tetragonal (P42/nmc) ZrO2 with Ca on 3.12% of the cation sites and compensating vacancies on 1.56% of the O sites, clamped to the polar phase's (001) plane at -2% biaxial strain, in its own lowest orientation, one quasi-random Zr31CaO63 cell / DFT-LDA (remark: the same calculation in r2SCAN+rVV10 missed its lab check) / tr(ε^S)/3 (static, relative): 34.1 / out-of-plane static permittivity at fixed strain, fourfold axis in plane: 42.7 / lowest principal static dielectric constant at constant strain: 21.3 / intermediate principal value of the clamped static dielectric tensor: 37.8 / highest principal static k value at fixed strain: 43.1
monoclinic (P21/c) HfO2 with La on 12.5% of the cation sites and Ta on 12.5% of the cation sites, stress-free, one quasi-random Hf24La4Ta4O64 cell / HSE / tr(ε^S)/3 (static, relative): 20.6 / lowest principal static dielectric constant at constant strain: 16.6 / intermediate principal value of the clamped static dielectric tensor: 20.9 / highest principal static k value at fixed strain: 24.4
polar orthorhombic ZrO2 (space group 29) with cation-site Ga at 6.25% and compensating O vacancies on 1.56% of the O sublattice, stress-free, one quasi-random Zr30Ga2O63 cell / r²SCAN / tr(ε^S)/3 (static, relative): 29.0 / εaa(0) at fixed strain, a being the long axis: 21.5 / static dielectric constant along b at fixed strain: 29.1 / εc at fixed strain (static, polar axis): 36.5
erbium-doped HfO2, monoclinic P21/c polymorph, 6.25% cation-site substitution, 1.56% of O sites vacant as compensation, clamped to the polar phase's (111) plane at +2% biaxial strain, in its own lowest orientation, one quasi-random Hf30Er2O63 cell / DFT-LDA (remark: not checked against measurements) / tr(ε^S)/3 (static, relative): 18.0 / static permittivity normal to the film at fixed strain, with its long axis at about 55° to the film's normal, its twofold axis at about 55° to the film's normal and the normal within its obtuse angle: 18.6 / average high-frequency dielectric constant ε∞: 5.06 / lowest principal static dielectric constant at constant strain: 15.3 / intermediate principal value of the clamped static dielectric tensor: 19.1 / highest principal static k value at fixed strain: 19.6